{"compound": "SnTiHfC", "space_group": "P-6m2", "method": "r2SCAN meta-GGA", "wavelength of the reflectance dip [nm]": 580, "dip reflectivity R_dip [%]": 46}
{"compound": "SnCa2S3", "space_group": "Immm", "method": "r²SCAN + spin-orbit coupling", "valence-band spin splitting [meV]": 0.00, "coefficient α of the SOC-induced valence-band spin splitting [eV Å]": 0.00, "conduction-electron spin splitting [meV]": 0.00, "SOC-induced spin-splitting parameter α (conduction band) [eV Å]": 0.00}
{"compound": "CrMo3W4", "space_group": "P4/mmm", "method": "r2SCAN meta-GGA", "electric field gradient (EFG) V_zz at chromium nuclei [×10²¹ V/m²]": -1.80, "Cr quadrupolar asymmetry parameter η_Q": 0.00, "modulus of the chromium nuclear quadrupole coupling e²Qq/h [MHz]": 6.52, "highest nuclear quadrupole resonance frequency of chromium [MHz]": 3.26}
{"compound": "Ca2SnBr6", "space_group": "P-31m", "method": "r²SCAN+rVV10", "electric field gradient (EFG) V_zz at bromine nuclei [×10²¹ V/m²]": 7.67, "Br quadrupolar asymmetry parameter η_Q": 0.43, "modulus of the bromine nuclear quadrupole coupling e²Qq/h [MHz]": 57.2, "highest nuclear quadrupole resonance frequency of bromine [MHz]": 29.5}
{"compound": "PdBaGe3", "space_group": "Cmcm", "method": "r2SCAN meta-GGA", "colour parameter L*": 78, "a* (CIELAB colour)": 0.00, "CIELAB b* (+ yellow, − blue)": 2, "colour coordinate C* (CIELAB)": 2}
{"compound": "Cu2Ti3V(PO4)6", "space_group": "P1", "method": "r²SCAN+U", "electronic DOS at the Fermi energy [per eV per atom]": 0.23}
{"compound": "CaRhPt2B", "space_group": "P4/mmm", "method": "r2SCAN meta-GGA", "interband part of Im ε(ω) at a photon energy of 0.5 eV": 20, "interband part of Im ε(ω) at a photon energy of 0.75 eV": 26, "interband part of Im ε(ω) at a photon energy of 1 eV": 33, "interband part of Im ε(ω) at a photon energy of 1.25 eV": 36, "interband part of Im ε(ω) at a photon energy of 1.5 eV": 36, "interband part of Im ε(ω) at a photon energy of 2 eV": 30}
{"compound": "Zn2Pt4Ti3", "space_group": "C2/m", "method": "r2SCAN meta-GGA", "formation enthalpy [eV/atom]": -0.81}
{"compound": "batisite (Ti2BaNa2Si4O14)", "space_group": "Ima2", "method": "r2SCAN meta-GGA", "average Bader charge of Na [e]": 0.90, "average Bader charge of Ba [e]": 1.66, "average Bader charge of Ti [e]": 2.34, "average Bader charge of Si [e]": 3.34, "average Bader charge of O [e]": -1.54}
{"compound": "CaTlNaF6", "space_group": "P42nm", "method": "HSE06 hybrid DFT", "calculated energy band gap [eV]": 5.71}
{"compound": "AuTm3O6", "space_group": "P-1", "method": "r2SCAN meta-GGA", "electron density-of-states effective mass [m₀]": 2.6, "conduction band effective density of states N_c at 300 K [per cm³]": 1e+20, "ΔE to next CB [eV]": 3.20, "hole effective mass [m₀]": 2.1, "hole density-of-states effective mass [m₀]": 2.3, "N_v at 300 K [per cm³]": 9e+19}
{"compound": "AuKO", "space_group": "I4/mmm", "method": "r2SCAN meta-GGA", "calculated energy band gap [eV]": 1.83}
{"compound": "Ca2MgS3", "space_group": "P-3m1", "method": "r2SCAN meta-GGA", "electron effective mass in the ab plane [m₀]": 0.45, "conduction-band effective mass along c [m₀]": 0.50}
{"compound": "AgAu6Sb", "space_group": "Fmmm", "method": "HSE06 hybrid DFT", "calculated energy band gap [eV]": 0.00}
{"compound": "WTiZnBa3O9", "space_group": "P63mc", "method": "HSE06 hybrid DFT", "calculated min. direct gap [eV]": 4.41, "calculated band gap including spin-orbit coupling [eV]": 4.35, "calculated minimum direct band gap with spin-orbit coupling [eV]": 4.35}
{"compound": "Tl3ScAs2O8", "space_group": "P-3m1", "method": "r²SCAN shifted to the HSE06 gap", "n_o(589 nm)": 2.11, "c-axis refractive index at 589 nm": 2.09}